Simulation summary

AgCo3Al4 (space group P4/mmm) was studied in PET-OMat-S (machine-learned potential), where its ΔEf equals -0.47 eV/atom.

Within HSE06 hybrid DFT, BaSrGeS4 (space group P21/m) is found to have a ΔEf of -1.59 eV/atom.